Computed values

LaP2 (space group Cc), (010) surface; r²SCAN (remark: on (010), next to La and P); kinetic barrier to dissociation of surface-bound H2 with the r2SCAN meta-GGA 0.16 eV; dissociative adsorption barrier of gas-phase H2 (r2SCAN) 0.02 eV; EFS(H2 dissociation, adjacent fragments, r²SCAN) -0.22 eV; r2SCAN TS energy for H2 dissociation relative to the gas-phase molecule and clean surface 0.02 eV
Cu6La (space group P2_1/c), (1 1 0) face; the study of adsorption in HSE06 (starting from r2SCAN's structures); E_ads(H) from HSE06 -0.591 eV
Cu5SiO4 (space group P21/c), (001) surface; r²SCAN (remark: perhaps lowered by a distortion); surface formation energy 0.8 J/m^2
Ba5Nb4O15 (space group P-3m1); r²SCAN; elongation of the equilibrium crystal habit 1; flatness of the equilibrium crystal shape 1.29; area-weighted mean surface energy from the Wulff construction 0.858 J/m^2; formation energy of a 5 nm nanoparticle -3.112 eV per atom; sphericity of the equilibrium crystal shape 0.94